Calculated properties

## BiCuOSe (space group #129)
r²SCAN+rVV10 results
net spin moment: 0.00 μB per atom

## AgInS2 (space group #33)
r2SCAN results
net spin moment: 0.00 μB per atom